Simulation summary

formula & symmetry & system & method & result & lab value \\
\hline
MoSb₂O₁₀Te₂ & No. 15 & - & r2SCAN+rVV10 & E_f -1.49 eV/atom & - \\
HgCu₂SiTe₂Se₂ & No. 1 & - & r2SCAN & V/N 25.3 Å3/atom & - \\
beta-SnS & - & - & r2SCAN+rVV10 & E_f -0.50 eV/atom & SnS (Pnma): formation enthalpy = -100 kJ/mol, or -0.5182 eV/atom (298 K) \\
HgCu₂GeTeSe₃ & No. 8 & (111̄) facet & r2SCAN+rVV10 & surface energy 0.51 J m⁻² & - \\